| Crystal | System | Theory | Remark | Result |
|---|---|---|---|---|
| one added water molecule (whole or as two hydroxyls) in amorphous In-Zn oxide (In:Zn = 5:1) | charge 0, as two hydroxyls, with O bonded to In at 2.14 Å, In at 2.16 Å, and O bonded to In at 2.29 Å, In at 2.29 Å, In at 2.34 Å | DFT-r2SCAN | a learned potential made the glass | highest local vibrational mode frequency of the defect (harmonic, frozen host) 3125 1/cm; mean QTAIM charge of those O atoms -1.30 e |
| Cl_O in amorphous In-Ga-Zn-O (In:Ga:Zn = 1:3:6) | charge -1, as a chloride ion, with two electrons trapped near it, with Cl bonded to Ga at 2.25 Å, Zn at 2.46 Å | DFT-r2SCAN | a learned potential made the glass; in a larger cell the conduction band may take its electrons | highest local vibrational mode frequency of the defect (harmonic, frozen host) 274 1/cm; q_Bader of that Cl -0.64 e |
| interstitial O in amorphous In-Ga oxide (In:Ga = 2:1) | charge -2, as an oxide ion, with O bonded to Ga at 2.00 Å, In at 2.17 Å, In at 2.19 Å, In at 2.45 Å | DFT-r2SCAN | a learned potential made the glass | highest local vibrational mode frequency of the defect (harmonic, frozen host) 514 1/cm; q_Bader of that O -1.35 e |
| substitutional Cl on the O site in amorphous In-Zn-O (In:Zn = 1:2) | charge -1, as a chloride ion, with two electrons trapped near it, with Cl bonded to Zn at 2.19 Å, Zn at 2.66 Å, Zn at 2.71 Å | DFT-r2SCAN | a learned potential made the glass; the ion has left its site, so it's more like an interstitial near a neutral vacancy; in a larger cell the conduction band may take its electrons | highest local vibrational mode frequency of the defect (harmonic, frozen host) 319 1/cm; q_Bader of that Cl -0.68 e |
| Cl_O in amorphous In-Ga-Zn-O (In:Ga:Zn = 3:2:1) | charge +1, as a chloride ion, with Cl bonded to In at 2.45 Å, Ga at 2.61 Å, In at 2.64 Å | DFT-r2SCAN | a learned potential made the glass | highest local vibrational mode frequency of the defect (harmonic, frozen host) 312 1/cm; q_Bader of that Cl -0.68 e |
| substitutional F on the O site in amorphous Ga-Zn-O (Ga:Zn = 1:2) | charge: +1, species: fluoride, F neighbors: Zn 1.97 Å, Zn 2.10 Å, Zn 2.13 Å | DFT-r2SCAN | a learned potential made the glass | highest local vibrational mode frequency of the defect (harmonic, frozen host) 417 1/cm; q_Bader of that F -0.80 e |
| N_O in amorphous In-Ga-Zn-O (In:Ga:Zn = 1:1:2) | charge -1, as a nitride ion, with N bonded to Zn at 1.91 Å, Zn at 1.96 Å, Ga at 1.97 Å, In at 2.08 Å | DFT-r2SCAN | a learned potential made the glass | highest local vibrational mode frequency of the defect (harmonic, frozen host) 694 1/cm; q_Bader of that N -1.53 e |
| O_i in low-density a-InGaZnO₄ (ρ = 4.75 g/cm³) | charge -2, as an oxide ion, with O bonded to Ga at 2.06 Å, In at 2.10 Å, In at 2.28 Å, In at 2.32 Å | DFT-r2SCAN | a learned potential made the glass | highest local vibrational mode frequency of the defect (harmonic, frozen host) 534 1/cm; q_Bader of that O -1.28 e |
| N_O in amorphous In-Ga-Zn-O (In:Ga:Zn = 2:1:3) | defect charge -1, nitride anion with one Zn–N bond of 2.01 Å and three In–N bonds of 2.10, 2.15 and 2.31 Å | DFT-r2SCAN | a learned potential made the glass | highest local vibrational mode frequency of the defect (harmonic, frozen host) 607 1/cm; q_Bader of that N -1.47 e |
| interstitial O in amorphous In-Ga-Zn oxide (In:Ga:Zn = 2:3:1) | charge -2, as an oxide ion, with O bonded to Zn at 2.00 Å, Ga at 2.04 Å, In at 2.24 Å, In at 2.28 Å | DFT-r2SCAN | a learned potential made the glass | highest local vibrational mode frequency of the defect (harmonic, frozen host) 468 1/cm; q_Bader of that O -1.30 e |
| Cl interstitial in an amorphous In-Zn mixed oxide (In:Zn = 2:1 by moles of metal) | charge -1, as a chloride ion, with Cl bonded to Zn at 2.60 Å, In at 2.62 Å, In at 2.86 Å | DFT-r2SCAN | a learned potential made the glass | highest local vibrational mode frequency of the defect (harmonic, frozen host) 223 1/cm; q_Bader of that Cl -0.70 e |
| one added water molecule (whole or as two hydroxyls) in amorphous In-Ga-Zn oxide (In:Ga:Zn = 2:1:1) | charge 0, as a whole molecule, with O bonded to Zn at 2.11 Å | DFT-r2SCAN | a learned potential made the glass | highest local vibrational mode frequency of the defect (harmonic, frozen host) 3300 1/cm; q_Bader of that O -1.27 e |
| F_O in amorphous In-Ga-Zn-O (In:Ga:Zn = 1:2:1) | charge -1, as a fluoride ion, with two electrons trapped near it, with F bonded to Zn at 2.15 Å, In at 2.17 Å | DFT-r2SCAN | a learned potential made the glass; the ion has left its site, so it's more like an interstitial near a neutral vacancy | highest local vibrational mode frequency of the defect (harmonic, frozen host) 354 1/cm; q_Bader of that F -0.81 e |
| O_i in a-In-Ga-Zn-O (In:Ga:Zn = 2:1:2) | charge -2, as an oxide ion, with O bonded to Ga at 1.98 Å, In at 2.09 Å, In at 2.28 Å, In at 2.32 Å | DFT-r2SCAN | a learned potential made the glass | highest local vibrational mode frequency of the defect (harmonic, frozen host) 558 1/cm; q_Bader of that O -1.30 e |
| one added water molecule (whole or as two hydroxyls) in amorphous In-Ga-Zn oxide (In:Ga:Zn = 1:3:2) | charge 0, as two hydroxyls, with O bonded to Ga at 1.81 Å, Zn at 1.97 Å, and O bonded to Ga at 1.91 Å, Ga at 2.05 Å, Zn at 2.24 Å | DFT-r2SCAN | a learned potential made the glass | highest local vibrational mode frequency of the defect (harmonic, frozen host) 3025 1/cm; mean QTAIM charge of those O atoms -1.33 e |
| interstitial O in amorphous In-Ga oxide (In:Ga = 1:2) | charge -2, as an oxide ion, with O bonded to Ga at 1.94 Å, Ga at 1.96 Å, In at 2.15 Å, Ga at 2.20 Å | DFT-r2SCAN | a learned potential made the glass | highest local vibrational mode frequency of the defect (harmonic, frozen host) 595 1/cm; q_Bader of that O -1.34 e |
| absorbed moisture (a single H2O, molecular or as two -OH groups) in amorphous indium-gallium-zinc oxide with a metal atom ratio of 3:1:1 | charge 0, as two hydroxyls, with O bonded to Ga at 1.89 Å, In at 2.23 Å, and O bonded to Ga at 1.97 Å, In at 2.23 Å | DFT-r2SCAN | a learned potential made the glass | highest local vibrational mode frequency of the defect (harmonic, frozen host) 3564 1/cm; mean QTAIM charge of those O atoms -1.29 e |
| one added water molecule (whole or as two hydroxyls) in amorphous In-Ga oxide (In:Ga = 1:5) | charge 0, as two hydroxyls, with O bonded to Ga at 1.85 Å, Ga at 2.17 Å, and O bonded to Ga at 1.87 Å, Ga at 1.94 Å | DFT-r2SCAN | a learned potential made the glass | highest local vibrational mode frequency of the defect (harmonic, frozen host) 3359 1/cm; mean QTAIM charge of those O atoms -1.31 e |
| F interstitial in an amorphous Ga-Zn mixed oxide (Ga:Zn = 5:1 by moles of metal) | q = -1, Ga–F–Ga bridging fluoride, bond lengths 1.93 and 2.18 Å | DFT-r2SCAN | a learned potential made the glass | highest local vibrational mode frequency of the defect (harmonic, frozen host) 415 1/cm; q_Bader of that F -0.80 e |
| F_O in amorphous In-Ga-Zn-O (In:Ga:Zn = 5:1:6) | charge +1, as a fluoride ion, with F bonded to In at 2.04 Å, In at 2.35 Å, In at 2.41 Å, In at 2.54 Å | DFT-r2SCAN | a learned potential made the glass | highest local vibrational mode frequency of the defect (harmonic, frozen host) 476 1/cm; q_Bader of that F -0.80 e |
| Cl on O's site in amorphous In-Zn oxide (In:Zn = 1:5) | charge -1, as a chloride ion, with two electrons trapped near it, with Cl bonded to Zn at 2.29 Å, Zn at 2.44 Å, Zn at 2.49 Å, In at 2.84 Å | DFT-r2SCAN | a learned potential made the glass; in a larger cell the conduction band may take its electrons | highest local vibrational mode frequency of the defect (harmonic, frozen host) 252 1/cm; q_Bader of that Cl -0.67 e |
| F_i in a-In-Ga-Zn-O (In:Ga:Zn = 10:1:1) | charge: -1, species: fluoride, F neighbors: In 2.16 Å, In 2.33 Å, In 2.52 Å | DFT-r2SCAN | a learned potential made the glass | highest local vibrational mode frequency of the defect (harmonic, frozen host) 348 1/cm; q_Bader of that F -0.80 e |
| N_O in amorphous In-Ga-Zn-O (In:Ga:Zn = 4:2:3) | charge -1, as a nitride ion, with N bonded to In at 2.09 Å, Zn at 2.12 Å, In at 2.13 Å, In at 2.15 Å | DFT-r2SCAN | a learned potential made the glass | highest local vibrational mode frequency of the defect (harmonic, frozen host) 646 1/cm; q_Bader of that N -1.55 e |
| F on O's site in amorphous Ga2O3 | charge +1, as a fluoride ion, with F bonded to Ga at 1.90 Å, Ga at 2.06 Å, Ga at 2.09 Å | DFT-r2SCAN | a learned potential made the glass | highest local vibrational mode frequency of the defect (harmonic, frozen host) 486 1/cm; q_Bader of that F -0.79 e |